First-principles data

compound & space group & system & method & electron affinity [eV] \\
\hline
chalcopyrite-type SnZnSb2 & - & (110) slab, 8.9 Å thin film & HSE03 & 4.33 \\
NbSi3C4 & R3m, #160 & (11-20) slab, 6.3 Å thin film & PBEsol & 4.34 \\